Simulation summary

Formula, Space group, Case, Functional, Remark, Conduction band minimum below the vacuum level [eV], experiment
VCsSe2(001) surface, C2/c, 5.3 Å film, DFT-LDA, -, 3.4, -
ordered Si0.5Sn0.5(110) surface, P4322, "8.5 Å film, hydrogen-capped", HSE, -, 3.4, -
strontium dioxide(001) surface, Immm, 9.7 Å film, GGA-PBEsol, -, 1.6, -
TlKS(100) surface, P21/m, 16.7 Å film, GGA-PBEsol, -, 1.9, -
PbScIO6(11-20) surface, P312, 10.7 Å film, r²SCAN, -, 4.8, -
ordered Cd0.5Hg0.5O(11-20) surface, R-3m, 7.0 Å film, DFT-LDA, -, 4.5, -
ordered Sc0.5Al0.5N, -, "thin film exposing the (001) face, about 8 Å thick ({100} on the underlying cubic axes)", HLE17, -, 2.9, -
PdRb2H2(001) surface, I4/mmm, 6.3 Å film, HSE, -, 0.6, -
BeCd2O3, Cmc21, "(110) surface, 5.0 Å film", HSE12, -, 3.5, -
hafnium germanate(100) surface, P-421m, 4.6 Å film, WC, -, 4.9, -
Cd2MgS2Se(100) surface, Imm2, 10.4 Å film, GGA-PBEsol, -, 4.2, -
BiRuPb2O6(001) surface, P21/c, 16.6 Å film, HSE, not the ground state, 3.8, -
SrOs2O6, P-31m, "(11-20) surface, 10.6 Å film", r²SCAN, "doubtful: the cells may differ in a second way, such as a distortion that only some of them made, so their differences needn't come from the stated change", 4.6, -
BiInTe2(11-20) surface, R3m, 11.0 Å film, TASK, -, 3.3, -
europium dihydride(010) surface, Pnma, 7.3 Å film, HSE, -, 1.1, -
CsHSe(11-20) surface, R3m, 14.0 Å film, DFT-LDA, -, 1.7, -
BiAsS3(001) surface, Pnma, 6.5 Å film, r²SCAN, -, 4.7, -
Hf4ZrS5Se5, Cm, "sheet, 2 layers", r²SCAN+D3(BJ), doubtful, 5.0, -
AlGa5P4As2(010) surface, Cm, 17.5 Å film, SCAN+rVV10, -, 4.2, -
Ga2In4Te3Se3, Cm, "isolated sheet, 2 layers", r²SCAN+D3(BJ), doubtful, 4.0, -
Ca2SrO3(10-10) surface, P-3m1, 9.0 Å film, sX-LDA, -, 2.5, -
ordered CdS0.2Te0.8(010) surface, Cm, 6.8 Å film, DFT-LDA, -, 4.1, -
lapieite (NiCuSbS3), -, "(010)-oriented surface, 11.1 Å film", SOGGA, -, 4.8, -
KLi2Sb, Pmmn, "(100) surface, 14.2 Å film", r²SCAN, -, 2.4, -
berndtite (stannic sulfide), P-3m1, "isolated sheet, 3 layers", rev-vdW-DF2, -, 5.5, "SnS2 (P-3m1): electron affinity 4.16 eV (single crystal, 300 K, slight surface contamination, possible band bending, XPS and IPES)"
Sr3Al2O6, I4/mmm, "(101) surface, 7.4 Å film", r²SCAN+D4, -, 1.8, -
CuS2C2O6F6, P-1, "isolated sheet, 1 layer", rVV10, -, 6.5, -
MoSnIn2O8(010) surface, Cmmm, 10.4 Å film, WC, -, 6.3, -
CrLiGe2O6(001) surface, C2/c, 10.2 Å film, r²SCAN, -, 4.9, -
orthorhombic lanthanum disulphide(100) surface, -, 8.0 Å film, r²SCAN, -, 4.1, -
Sn2PbS2Se(110) surface, Cmc21, 17.0 Å film, LAK, "doubtful: the cells may differ in a second way, such as a distortion that only some of them made, so their differences needn't come from the stated change", 3.2, -
SnFr2I4(001) surface, I4/mmm, 9.6 Å film, HSE12s, -, 3.1, -